Calculated properties

Fe2Ni in I4/mmm was studied in PET-OMat-S (machine-learned potential), where its mean atomic volume equals 11.4 Å³ per atom.
Within DFT-PBEsol, a neutral indium monovacancy (10-fold site) in tetragonal InTe in I4/mcm (supercell of 32 atoms, under indium-rich conditions) is found to have a ΔE_f of 0.31 eV.
Within DFT (r2SCAN), a (100) slab of monoclinic AlNbO4 in P2_1 (9.7 Å slab) is found to have a calculated minimum direct band gap of 3.031 eV.
Within vdW-DF-cx, triclinic ZrSnGe2O8 in P-1 is found to have an electron band mass of 0.29 mₑ.